DD-PBE0 on HSE06 geometries predicts that the Mn-Si pair (Mn_Ga–Si_Ga) in alpha-gallium mononitride (charge +1, spin 2, about Cs symmetry, nucleus: Ga with 4 N at 1.94 to 1.95 Å, 3.2 Å from the atom with the most spin, mean of 2 alike) (remark: the sign means little, as η is near 1) has a C_Q(⁶⁹Ga) of 4.17 MHz. HSE06 predicts that an O vacancy (charge +1; the missing O was bonded to 1 In and 3 Zn; nearest metals Zn at 1.7 Å, Zn at 2.3 Å, Zn at 2.4 Å, In at 2.6 Å and Zn at 3.3 Å) in a-InZnO (In:Zn = 1:5) (remark: not checked against measurements; a learned potential made the glass) has a relative energy E_rel (zero at the mean of the two neighboring charge states, positive for a never-stable form) of 1.28 eV. r2SCAN predicts that substitutional W on the Si site at the 30° Shockley partial dislocation in elemental silicon [Fd3̄m] (Burgers vector 1/6⟨112⟩, line along ⟨110⟩, glide plane (111), core structure: glide set, with its core atoms paired along the line, one defect per 15.4 Å of line) has a nearest-neighbor distance of W in bulk, q = 0 of 2.44 Å, a Löwdin charge of W in the bulk, charge state 0 of 0.45 e, a Hirshfeld moment on the W atom in the bulk crystal (q = 0) of 1.46 μB and a relaxation volume in the bulk, charge state 0 of 6.2 Å^3. HSE06 on r²SCAN geometries predicts that an O atom (neighbours Ga at 1.81 Å (which has 4 O), Ga at 2.03 Å (6 O), Ga at 2.05 Å (5 O), Ga at 2.19 Å (5 O); 2.34 Å from the defect) at an O vacancy (charge +2; the missing O was bonded to 3 Ga; nearest metals Ga at 2.1 Å, Ga at 2.5 Å, Ga at 2.8 Å, Ga at 3.1 Å and Ga at 3.2 Å) in a-InGaO (In:Ga = 1:5) (remark: such values missed their lab check; a learned potential made the glass; the sign means little, as η is near 1) has a C_Q(¹⁷O) of -2.50 MHz and an electric field gradient asymmetry parameter of 0.94. r2SCAN predicts that Cu replacing Si at the (114)[11̄0] STGB in C11b MoSi₂ (solute on the Si site 0.7 Å away from the interface plane, boundary area of 0.81 nm² per solute atom) (remark: not checked against measurements) has a solute binding energy relative to a substitutional site in bulk MoSi₂, negative if bound of -0.64 eV. PBEsol + Landauer transport gives Ti at the Σ7 (111) twist grain boundary in fcc Cu (substituting for Cu, 0.86 solute atoms per nm²) (remark: the same calculation in r2SCAN missed its lab check on pure metals' clean boundaries; the solute changed the boundary's structure; may not be converged) an excess specific resistance relative to the clean boundary of 0.079 fΩ m², an area-specific resistance of 0.185 fΩ m², an average probability of electron reflection of 17.1 % and an areal Landauer conductance of 0.9247 ×10¹⁵ S/m². r²SCAN+rVV10 predicts that the band of the symmetric Hf-N stretch of N bonded to two C and Hf (mixed with the rock of CH3 bonded to N; symmetric N-C stretch of CH3 bonded to N; one mode per cell) at the reacting site after the step O-H* + Hf(NMe2)4 → O-Hf(NMe2)3* + HNMe2 on Si0.5Ge0.5(100), with OH on each dimer's Si and H on its Ge, on alternate sides of the row (1.2 nm² cell) (remark: one random arrangement of the alloy; the product may have lower forms) has a harmonic frequency of 535 cm⁻¹ and a harmonic band position after H → D exchange of 476 cm⁻¹. r²SCAN-D4/SMD//B3LYP-D4 gives the wet-chemical oxidation of the Ge-Si bond in SiGe (GeH₃-SiH₃ cluster) by F⁻-containing aqueous H₂O₂ (stepwise oxidation by 1 molar preassociated etchant with 3 added explicit waters) (remark: this method missed its lab check; ωB97M-V's barriers for Ge and SiGe are far above those from measured etch rates) a Δ‡G at 25 °C (greatest increase from the reactants or any preceding local minimum) of 65.3 kJ/mol and a log10 of the Eyring rate constant per bond (s⁻¹) at 25 °C and 1 M preassociated etchant of 1.3. TASK on r²SCAN geometries gives α-Ga₂O₃:Zr (R-3c) with Zr_Ga on 3.12% of Ga sites, 1.3×10²¹ cm⁻³ (regularly spaced neutral dopants, constrained to the pristine r2SCAN cell, no SO coupling) (remark: the same calculation in HSE06 missed its lab check) an optical effective mass of the undoped host in the rigid-band approximation at the same electron concentration of 0.447 m_e and an unscreened plasma frequency ħω_p (rigid-band model of the undoped host, same electron density) of 2.00 eV. transition-state theory on r²SCAN+rVV10 gives the etch step (*N)2(*NH)SiF + HF(g) → (*N)(*NH)SiF2 + *NH (HF breaking the Si-N back bond (to *N)) on a-Si₃N₄ with 4.3 NH₂/nm² and 4.3 NH/nm² (Si site, starting coordination 1 F (1.61 Å) + 3 N (1.70, 1.78, 1.82 Å), rupture of the 1.78 Å bond, lateral cell area 1.16 nm²) (remark: this method missed its lab check on barriers; a higher saddle may lie on the way; a proton is already shared or passed in the adsorbed state; its edge-sharing tetrahedra may be unusually reactive; one patch of a glass that a learned potential made; one site of one small amorphous model; the surface is metastable, as it has a lower form) a log10 of the elementary-step rate constant in s⁻¹ from the adsorbed state at T = 25 °C of -11.4, a log10 of the elementary-step rate constant in s⁻¹ from the adsorbed state at T = 250 °C of -1.0 and a log10 of the elementary-step rate constant in s⁻¹ from the adsorbed state at T = 600 °C of 4.5. ωB97X-D3(BJ) gives the transition state of the gas-phase abstraction Cu(P(CH3)3)Cp + H → Cu(P(CH2)(CH3)2)Cp + H2 (reaction path with spin multiplicity 2) a breaking carbon–hydrogen bond distance of 1.37 Å, a Mayer bond order (MBO) of the C–H bond being broken of 0.46, an incipient H–H bond length of 0.95 Å and a Mayer bond order (MBO) of the H–H bond being formed of 0.52. r²SCAN with HSE06 band edges predicts that N at the O position (N_O) in zircon-type ZrSiO₄ (remark: such peaks were too low in GaN; this method missed its lab check on levels) has a PL band maximum ħω_max for radiative capture of a CBM electron in charge state 0 of 2.84 eV. r²SCAN on HSE06 geometries predicts that the Si-Ta pair (Si_Hf–Ta_Hf) in ordered Hf₀.₅Zr₀.₅O₂ [Pc] (polar orthorhombic phase, Hf and Zr in alternate (001) planes, charge 0, spin 1/2, about C1 symmetry, nucleus: O with 1 Ta at 2.06 Å, 1 Hf at 2.12 Å and 1 Zr at 2.13 Å, 2.06 Å from the atom with the most spin) (remark: this charge is never the stable one) has a ¹⁷O C_Q of 2.01 MHz and a ∫(ρ↑ − ρ↓) dV over the atom's Voronoi cell of 0.037 electrons. HSE06-D3(BJ) on r²SCAN+rVV10 geometries gives an antiparallel bilayer of GaSe-type AlSe on GaSe in AbbA BaaB stacking (registry given bottom first, anions in caps, strained to a shared lattice constant a) (remark: not checked against measurements) an electrostatic potential jump from the vacuum below to the vacuum above of 17.7 mV. r²SCAN+rVV10 predicts that the reaction Hf-O + H2S → Hf-SH + H-O of one molecule with one Hf-O bond in HfO₂ (amorphous) (post-reaction configuration for one typical 2.48 Å bond, original first shell of the attacked Hf: 7 O, of the leaving O: 3 Hf at 96° and 138° to the bond) (remark: a learned potential made the glass; other bonds change too; the molecule falls apart with no barrier; the attacked bond doesn't fully break) has a Bader atomic charge Q of the attacked hafnium centre of 2.58 e, a Bader charge of the leaving oxygen of -1.34 e, a Bader charge on the S atom of the molecule of -0.63 e and a QTAIM charge of the transferred H atom of 0.60 e. LAK on r²SCAN geometries gives an O atom (bonded to 3 Ga; 3.70 Å from the defect) at interstitial H (charge -1; as H on metal; nearest metals Ga at 1.6 Å, Ga at 1.8 Å, Ga at 2.8 Å, Ga at 2.8 Å and Ga at 3.0 Å) in amorphous Ga2O3 (remark: such values missed their lab check; a learned potential made the glass; usually not the lowest form at this charge; includes a lasting rearrangement of the glass) a C_Q(¹⁷O) of 4.31 MHz.